Co_i in amorphous TiSi2O6, averaged over cells with only the lowest-energy site of each counted / r2SCAN (remark: not checked against measurements; a learned potential made the glass; charge or spin leaves the guest in some cells) / transition level above valence band (+2/+1) 2.37 eV / transition level above valence band (+1/0) 3.20 eV
amorphous indium-gallium oxide (1:1 In:Ga), O atom (bonded to 1 In and 2 Ga; 3.45 Å from the defect) at interstitial H (charge +1; as a hydroxyl; nearest metals In at 2.5 Å, Ga at 2.7 Å, In at 2.7 Å, In at 2.8 Å and Ga at 2.9 Å) / HSE06 on r2SCAN geometries (remark: such values missed their lab check; a learned potential made the glass) / quadrupole coupling C_Q of ¹⁷O 4.70 MHz